SrVO3 (space group P-1, No. 2); r²SCAN+U; single-crystal elastic constant C24 24.1 GPa; single-crystal elastic constant C25 6.3 GPa; single-crystal elastic constant C26 1.2 GPa; single-crystal elastic constant C34 20.9 GPa; single-crystal elastic constant C35 -0.3 GPa; single-crystal elastic constant C36 2.2 GPa
Sr4Co3C5 (space group P-1, No. 2); r²SCAN; single-crystal elastic constant C11 134 GPa; single-crystal elastic constant C12 29.0 GPa; single-crystal elastic constant C13 35.3 GPa; single-crystal elastic constant C22 110 GPa; single-crystal elastic constant C23 77.6 GPa; single-crystal elastic constant C33 99.0 GPa
BaCu2SiSe4 (space group P3221, No. 154); r²SCAN; single-crystal elastic constant C11 90.4 GPa; single-crystal elastic constant C12 32.5 GPa; single-crystal elastic constant C13 35.6 GPa; single-crystal elastic constant C33 94.0 GPa; single-crystal elastic constant C44 28.9 GPa; single-crystal elastic constant C14 -0.4 GPa
AgCu3Cr8Se16 (space group R3m); r²SCAN; single-crystal elastic constant C11 114 GPa; single-crystal elastic constant C12 60.8 GPa; single-crystal elastic constant C13 58.9 GPa; single-crystal elastic constant C33 116 GPa; single-crystal elastic constant C44 25.3 GPa; single-crystal elastic constant C14 -1.7 GPa
Ca2AgAu2Zn (space group Ibam); r²SCAN; single-crystal elastic constant C11 83.3 GPa; single-crystal elastic constant C12 55.3 GPa; single-crystal elastic constant C13 39.9 GPa; single-crystal elastic constant C22 95.7 GPa; single-crystal elastic constant C23 56.7 GPa; single-crystal elastic constant C33 78.8 GPa
SrTaNbIr2 (space group I-4m2, No. 119); r²SCAN; single-crystal elastic constant C11 248 GPa; single-crystal elastic constant C12 119 GPa; single-crystal elastic constant C13 97.8 GPa; single-crystal elastic constant C33 177 GPa; single-crystal elastic constant C44 51.2 GPa; single-crystal elastic constant C66 74.8 GPa
Y2CrZnAs2O2 (space group P-4m2, No. 115); r²SCAN; single-crystal elastic constant C11 175 GPa; single-crystal elastic constant C12 59.0 GPa; single-crystal elastic constant C13 51.3 GPa; single-crystal elastic constant C33 112 GPa; single-crystal elastic constant C44 28.5 GPa; single-crystal elastic constant C66 60.7 GPa
WCr5 (space group Cmmm); r²SCAN; single-crystal elastic constant C44 106 GPa; single-crystal elastic constant C55 109 GPa; single-crystal elastic constant C66 160 GPa
CuMgP2O7 (space group C2, No. 5); r²SCAN; single-crystal elastic constant C11 176 GPa; single-crystal elastic constant C12 52.7 GPa; single-crystal elastic constant C13 81.9 GPa; single-crystal elastic constant C22 253 GPa; single-crystal elastic constant C23 123 GPa; single-crystal elastic constant C33 233 GPa
Mg2Pd5Ag (space group I4/mmm, No. 139); r²SCAN; single-crystal elastic constant C11 190 GPa; single-crystal elastic constant C12 81.4 GPa; single-crystal elastic constant C13 127 GPa; single-crystal elastic constant C33 158 GPa; single-crystal elastic constant C44 71.8 GPa; single-crystal elastic constant C66 34.7 GPa
VIr2Pt (space group Ama2); r²SCAN; single-crystal elastic constant C44 187 GPa; single-crystal elastic constant C55 129 GPa; single-crystal elastic constant C66 132 GPa
NbWTe4 (space group Cm, No. 8); r²SCAN+rVV10; single-crystal elastic constant C46 -17.3 GPa
BaMgO2 (space group P4/nmm, No. 129); r²SCAN (remark: elastically unstable); single-crystal elastic constant C11 119 GPa; single-crystal elastic constant C12 162 GPa; single-crystal elastic constant C13 44.2 GPa; single-crystal elastic constant C33 170 GPa; single-crystal elastic constant C44 41.1 GPa; single-crystal elastic constant C66 103 GPa
γ-LiFeO2 (space group I41/amd, No. 141); r²SCAN+U; single-crystal elastic constant C11 293 GPa; single-crystal elastic constant C12 129 GPa; single-crystal elastic constant C13 93.2 GPa; single-crystal elastic constant C33 144 GPa; single-crystal elastic constant C44 108 GPa; single-crystal elastic constant C66 127 GPa
Rb2MnBr4 (space group I4/mmm, No. 139); r²SCAN+U+rVV10; single-crystal elastic constant C11 40.3 GPa; single-crystal elastic constant C12 8.7 GPa; single-crystal elastic constant C13 12.6 GPa; single-crystal elastic constant C33 40.8 GPa; single-crystal elastic constant C44 4.4 GPa; single-crystal elastic constant C66 10.7 GPa
Pd2OCl2 (space group I41/amd, No. 141); r²SCAN; single-crystal elastic constant C11 106 GPa; single-crystal elastic constant C12 26.6 GPa; single-crystal elastic constant C13 41.0 GPa; single-crystal elastic constant C33 69.8 GPa; single-crystal elastic constant C44 9.8 GPa; single-crystal elastic constant C66 4.8 GPa